1. B1 AlAs: HSE06 (remark: doubtful: it includes the strain energy of another functional's geometry) E_form -0.3 eV per atom [measured: AlAs (F-43m): formation enthalpy -27 kcal/mol]
2. monoclinic ordered ScP0.25As0.25Sb0.5 in P2/m: r2SCAN E_form -1.4 eV per atom
3. AuInSn in P63mc: r2SCAN+rVV10 E_form -0.1 eV per atom
4. trigonal Sn5GeSi3C3 in P31m: optPBE-vdW E_form 0.7 eV per atom
5. MgCaS2 in R-3m: PBEsol+D3(BJ) E_form -2.0 eV per atom
6. triclinic Ca3At2I4 in P-1: LDA E_form -1.9 eV per atom
7. trigonal In4Al2P3Sb3 in P3m1: LDA (remark: doubtful: it includes the strain energy of another functional's geometry) E_form -0.2 eV per atom
8. monoclinic MgCdHgS3 in Cm: r2SCAN E_form -0.9 eV per atom
9. trigonal Ga3Al2BN6 in P3m1: PBEsol E_form -0.8 eV per atom
10. BaAu2Ga2 in I4/mmm: vdW-DF-cx E_form -0.6 eV per atom
11. Au2ZnCl4 in I-42m: LDA (remark: doubtful: it includes the strain energy of another functional's geometry) E_form -0.5 eV per atom
12. monoclinic ScBiS2 in C2/c: r2SCAN E_form -1.4 eV per atom
13. HfZr2S2Se2Te2 in Cm: r2SCAN+D3(BJ) E_form -1.5 eV per atom
14. tetragonal Cs5AuCl4 in I4/mmm: AM05 (remark: doubtful: it includes the strain energy of another functional's geometry) E_form -1.6 eV per atom
15. monoclinic Hf2ZrS4Se2 in Cm: SevenNet-0+D3(BJ) (machine-learned potential) E_form -1.6 eV per atom
16. orthorhombic Hf3SiO8 in Immm: PBEsol E_form -3.3 eV per atom
17. tetragonal WOI4 in I4/m: vdW-DF-cx E_form -1.2 eV per atom
18. rhombohedral ordered Zn0.25Hg0.75S0.75Se0.25 in R3m: PET-OMAD-S (machine-learned potential) E_form -0.3 eV per atom
19. LaYGaZn in F-43m: HSE06 E_form -0.5 eV per atom
20. tetragonal SnSi2Ge3 in I-4m2: PBEsol E_form 0.1 eV per atom
21. tetragonal Hf3TaRh2 in P4/mmm: HSE06 E_form -0.7 eV per atom
22. rhombohedral CdSn4S5 in R-3m: PBEsol E_form -0.5 eV per atom
23. tetragonal MgZn8 in I4/mmm: MACE-MPA-0 (machine-learned potential) E_form 0.0 eV per atom
24. orthorhombic TaMoGe2Si2 in Amm2: LDA E_form -0.4 eV per atom
25. rhombohedral SrCuZnGa in R3m: TM (remark: doubtful: it includes the strain energy of another functional's geometry) E_form -0.2 eV per atom
26. orthorhombic FeSeS in Pmn2_1: SOGGA E_form -0.6 eV per atom
27. orthorhombic Ag2POF5 in Imm2: HSE06 E_form -1.9 eV per atom
28. monoclinic Mg2CdN2 in C2/m: r2SCAN+rVV10 E_form -0.5 eV per atom
29. Mo2InSn3 in Fmm2: PET-OMat-S (machine-learned potential) E_form 0.1 eV per atom
30. rhombohedral SiP in R3m: rev-vdW-DF2 E_form -0.1 eV per atom [measured: SiP (Cmc21): formation enthalpy -62 kJ/mol, or -0.321 eV/atom (298 K, relative to white phosphorus)]
31. monoclinic Cr2TiNbHf2N6 in C2: WC (remark: doubtful: it includes the strain energy of another functional's geometry) E_form -1.6 eV per atom
32. MgZnI3Br in P1: rVV10 E_form -1.2 eV per atom